Computed values

GGA-PBEsol run on Mg5ZnS6 (space group C2/m), +2% uniaxial strain along [100], other dimensions held finished: directional harmonic mean hole mass ⟨1/mh*⟩⁻¹ = 0.698 m_0, strain energy = 3.048 meV per atom, uniaxial stress (+ tensile, − compressive) = 2.942 GPa
PBE+D3(BJ) run on ZnSn3O4 (space group P4mm, #99) (remark: doubtful) finished: directional harmonic mean hole mass ⟨1/mh*⟩⁻¹ = 0.960 m_0
GGA-PBEsol run on SnPbO3 (space group Amm2) (remark: doubtful) finished: directional harmonic mean hole mass ⟨1/mh*⟩⁻¹ = 0.989 m_0
r²SCAN run on Ge3ZrSn2O9 (space group Cmmm, #65) (remark: doubtful) finished: directional harmonic mean hole mass ⟨1/mh*⟩⁻¹ = 0.637 m_0
r²SCAN run on Sc2TaNbO8 (space group I-4, #82) finished: directional harmonic mean hole mass ⟨1/mh*⟩⁻¹ = 1.810 m_0
PBE+D3(BJ) run on Sb4S2TeSeI4 (space group Pm, #6) finished: directional harmonic mean hole mass ⟨1/mh*⟩⁻¹ = 1.555 m_0
GGA-PBEsol run on Be3Zn3S4Se2 (space group Cm), -0.5% uniaxial strain along [001] finished: directional harmonic mean hole mass ⟨1/mh*⟩⁻¹ = 0.408 m_0
r²SCAN run on ordered Si0.5Ge0.5O2 (space group P2_1/c, #14), biaxial ε∥ = +1.5%, (001) plane finished: directional harmonic mean hole mass ⟨1/mh*⟩⁻¹ = 1.329 m_0, strain energy = 5.603 meV per atom, average in-plane stress (σxx + σyy)/2 (tensile > 0) = 7.266 GPa
GGA-PBE run on ordered In0.25Sc0.75N (space group Pmm2, #25), biaxial ε∥ = +2%, (001) plane finished: directional harmonic mean hole mass ⟨1/mh*⟩⁻¹ = 0.394 m_0, strain energy = 6.593 meV per atom, average in-plane stress (σxx + σyy)/2 (tensile > 0) = 3.702 GPa
PBE+D3(BJ) run on W2Mo2SSe7 (space group P3m1), -1.5% biaxial strain in the (0001) plane finished: directional harmonic mean hole mass ⟨1/mh*⟩⁻¹ = 1.170 m_0, strain energy = 6.819 meV per atom, average in-plane stress (σxx + σyy)/2 (tensile > 0) = -3.725 GPa
GGA-PBE run on Sc2PbSnO6 (space group Pmn21) finished: directional harmonic mean hole mass ⟨1/mh*⟩⁻¹ = 1.650 m_0
RPBE run on pyrochlore La2Zr2O7, uniaxially strained by +4.5% along [001], zero transverse strain (remark: doubtful) finished: directional harmonic mean hole mass ⟨1/mh*⟩⁻¹ = 0.823 m_0